Compound & Space group & System & Theory & Strain energy per atom [meV atom⁻¹] & Applied uniaxial stress (σ > 0 for tension) [GPa] \\
\hline
Ta2Nb2CN3 & Cm, no. 8 & -1% uniaxial strain along [100] & SevenNet-l3i5 (machine-learned potential) & 1.340 & -3.873 \\
antifluorite potassium hexabromoosmate(IV) & - & +2% uniaxial strain along [111] & MACE-MPA-0 (machine-learned potential) & 0.548 & 0.252 \\